DFT results

Within PET-MAD-S 1.6 (machine-learned potential), a neutral Ag interstitial in AgGaSbCl (R3m) (28-atom cell, from the pure elements) is found to have a defect formation energy of 0.84 eV.